DFT results

AuPSe [Pca21] by r²SCAN+rVV10 → E_form 0.0 eV per atom
Li2Ba3TaO6 [P-3m1] by DFT-r2SCAN → E_form -2.8 eV per atom